Crystal, Symmetry, Method, Area-averaged γ of the equilibrium crystal shape (ECS) [J/m2], Wulff area fraction of the main facet family [%], Degree of flatness of the equilibrium particle shape, Particle elongation (Gibbs–Wulff construction), Wulff shape sphericity Ψ, E_f of a 5 nm nanoparticle [eV per atom]
Sc5Si2Sb2, No. 64, r2SCAN meta-GGA, 1.00, 41, 1.479, 1.02, 0.88, -0.798
ZrTi6Sn4, No. 194, r²SCAN+rVV10, 1.72, 47, 1.049, 1, 0.95, -0.157